Calculated properties

Pd2 Y3 Zn1 (P-3m1, no. 164) by r²SCAN => plasma frequency 4.19 eV, rms Fermi velocity 4.97 ×10⁵ m/s, resistivity times mean free path 14.9 ×10⁻¹⁶ Ω m², lowest plasma frequency 3.80 eV, highest plasma frequency 4.37 eV, resistivity times mean free path along best axis 13.7 ×10⁻¹⁶ Ω m²
Ni1 Rh8 (I4/mmm, no. 139) by r²SCAN => plasma frequency 4.90 eV, rms Fermi velocity 2.96 ×10⁵ m/s, resistivity times mean free path 6.73 ×10⁻¹⁶ Ω m², lowest plasma frequency 4.89 eV, highest plasma frequency 4.92 eV, resistivity times mean free path along best axis 6.50 ×10⁻¹⁶ Ω m²